HSE run on Ti6AlGa2N3 in C2/m, on the lattice of Zr6AlGa2N3 finished: computed band gap E_g = 0.00 eV
GGA-PBEsol run on LuInH4F2 in I4/mmm finished: heat of formation = -1.06 eV atom⁻¹
r²SCAN run on Fe5B2Si in I4/mcm finished: electronic density of states near the Fermi level (within about 0.4 eV) = 0.559 states/eV per atom, DOS spin polarization near E_F = -39.22 %, largest local magnetic moment (spin contribution) = 2.492 μ_B
GGA-PBEsol run on Ni5Ag2Sb in I4/mmm finished: B_0 = 176 GPa
r²SCAN run on V4AgAuS8 in Cm, at 3 GPa finished: electronic density of states near the Fermi level (within about 0.4 eV) = 0.562 states/eV per atom
v2-sregTM run on FeRuPd2 in P3m1 finished: computed band gap E_g = 0.00 eV
r²SCAN run on Ti3Pt in Cmcm finished: electronic density of states near the Fermi level (within about 0.2 eV) = 1.136 states/eV per atom, Voigt–Reuss–Hill shear modulus = 25.54 GPa, aggregate Young's modulus Y (VRH) = 72.12 GPa, Poisson's ratio (Hill) = 0.412, v_L (polycrystal) = 4.524 km s⁻¹, transverse sound velocity v_t of the polycrystalline aggregate = 1.751 km s⁻¹
r2SCAN+rVV10 run on Pb2SeS in P4/mmm, +3% shear strain between [001] and [110] finished: ΔE vs. the undeformed cell = 1.439 meV atom⁻¹, τ_shear = 0.557 GPa